Simulation summary

Crystal  Case  Functional  Remark  Core-level Zn 2p binding-energy shift (relative to its element's mean in the defect-free film) [eV]
reduced-density amorphous InGaZnO$_4$ (ρ = 5.24 g cm⁻³)  Zn atom (with a share of the trapped electrons; neighbours O at 1.93 and 1.96 Å; nearest metal In at 2.60 Å; 1.67 Å from the defect) at an O vacancy (charge 0; the missing O was bonded to 1 In, 1 Ga and 1 Zn; nearest metals Zn at 1.7 Å, In at 1.7 Å, Ga at 2.8 Å, In at 3.1 Å and Ga at 3.3 Å)  r2SCAN ΔSCF  not checked against measurements; a learned potential made the glass  0.20